Calculated properties

r2SCAN predicts that the (0 0 1) face of Ac$_3$Cu$_2$Ge$_4$ (space group No. 12) has a WF of 3.6 eV.
PBEsol gives the (211) surface of TiAu2Cd (space group Fm-3m) a WF of 4.3 eV.
r2SCAN predicts that the (1 3 0) face of Ta$_3$CAs (space group No. 63) has a WF of 4.0 eV.
r2SCAN gives the (101) surface of ZrCuGe (space group Pnma) a WF of 4.5 eV.
r2SCAN predicts that the (0 0 1) face of ScNiSi$_2$ (space group No. 63) (no spin) has a WF of 4.4 eV.